DFT results

| compound | symmetry | method | relative energy E_rel (reference: Immm ordering) [meV/atom] |
|---|---|---|---|
| orthorhombic Ge3SiO8 | Cmmm | MACE-MPA-0 (machine-learned potential) | -2.951 |